Computed values

Calculations on CuNiO2 [I4_122] ((100) biaxial strain, ε = +1%) with r²SCAN yield a calculated band gap of 0.00 eV. Experimentally, CuNiO2 (phase not stated) has a band gap of 2.4 eV (sol-gel film on p-Si).
With GGA-PBEsol, we obtain for HfTi2Fe3Rh3Ga3 [Imm2] a density of states within about 0.4 eV of the Fermi level of 0.299 states/eV per atom.
Calculations on Ca2MnS3 [P-3m1] with GGA-PBEsol (remark: not the ground state; without LO-TO splitting) yield a highest zone-center phonon frequency of 322 cm-1.
Calculations on IrCo2NiGa4 [R-3m] with MACE-MPA-0 (machine-learned potential) yield a formation energy of -0.33 eV/atom.
With GGA-PBEsol, we obtain for Pt3C [P6322] a formation energy of 0.37 eV/atom.
With SevenNet-0 (machine-learned potential), we obtain for lanthanum titanium trioxide (LaTiO3) [P6_3/mmc] a formation energy of -3.13 eV/atom.
Calculations on MnCo3Ga2 [P-3m1] with r²SCAN (remark: doubtful) yield a spin polarisation near the Fermi level of 18.90 %.
Calculations on CdZn3Se2Te2 [Pmm2] with PET-OMat-S+D3(BJ) (machine-learned potential) yield a bulk modulus of 52 GPa.
With MEAM (force field), we obtain for TiPd2 [I4/mmm] (under 15 GPa pressure) a volume of 14.0 Å³/atom.
Calculations on Mn3Co4Sn2 [P-3m1] with GGA-PBEsol yield a formation energy of -0.03 eV/atom.
With BLYP, we obtain for Ti5Co4Pt [P4/mmm] a net magnetic moment of 0.27 μB/atom.
Calculations on corundum-type divanadium trioxide [R-3c] ([0001]–[11-20] shear strain: +1.12%) with optB88-vdW yield a net magnetic moment of 0.77 μB/atom.